Co5Ni2Si2Ge2 in P3m1, +2% uniaxial strain along [11-20] by DFT (LDA) -> density of states within about 0.4 eV of the Fermi level 0.918 states/eV per atom, spin polarisation near the Fermi level -11.15 %, largest spin moment on one atom 0.363 μB
plumbic oxide in Pnma by LAK -> density of states within about 0.4 eV of the Fermi level 0.536 states/eV per atom
BaSrCdLaTe4 in P2/m by DFT-PBEsol (remark: doubtful: the average over energy may be far from the value at the Fermi level itself, and can even change the other way) -> density of states within about 0.4 eV of the Fermi level 0.451 states/eV per atom
NbMoSe4 in P-3m1 by DFT-r2SCAN -> density of states within about 0.4 eV of the Fermi level 0.380 states/eV per atom